Simulation summary

crystal & symmetry & theory & formation energy from the elements [eV per atom] \\
\hline
In$_{4}$Sc$_{6}$Y$_{2}$Ba$_{2}$O$_{3}$ & I4mm & DFT (r2SCAN) & -1.45 \\
Ta$_{2}$HfY$_{2}$Ge$_{4}$ & P2$_{1}$ & DFT (r2SCAN) & -0.77 \\
InNiCu$_{2}$ & Pmmn & DFT (r2SCAN) & -0.03 \\
SnCa$_{3}$Te$_{4}$ & Pm-3m & r2SCAN+rVV10 & -1.51 \\
Ti$_{4}$ScC$_{5}$ & I4/m & DFT (r2SCAN) & -0.83 \\
AlMn$_{2}$BiPbO$_{8}$ & Cm & r2SCAN+rVV10 & -2.06 \\
WTeS & P6$_{3}$mc & DFT (r2SCAN) & -0.42 \\
Zn$_{3}$LaAs$_{3}$ & P-3m1 & DFT (r2SCAN) & -0.67 \\